- adsorbate-free Ir(111), band of the rock of CH2 bonded to C and Ir (mixed with the rock of CH3 bonded to C; one mode per cell) at the reacting site before the step ZnEt* → Zn* + Et* (earlier: ZnEt2 dissociates at its bond to Et), 1.0 nm² cell: rev-vdW-DF2 (remark: not checked against measurements) surface-normal component of the infrared intensity per cell 0.0 km/mol
- reaction Rh(EtCp)(chd)* + O* → Rh(cyclo[C(CHCH3)CHCHCHCH])(chd)* + OH* on Rh(111) precovered with 7.6 O per nm², 1.57 nm² cell, chd: 1,3-cyclohexadiene: RPBE//rev-vdW-DF2 (remark: the layer has a lower arrangement that the search missed; the layer rearranges into a lower form than its reference; the search may have missed a lower arrangement of the layer; it binds differently on the clean surface; the clean surface's cell may differ in width) ΔΔE_TS (covered − clean, each vs. gas phase) 0.29 eV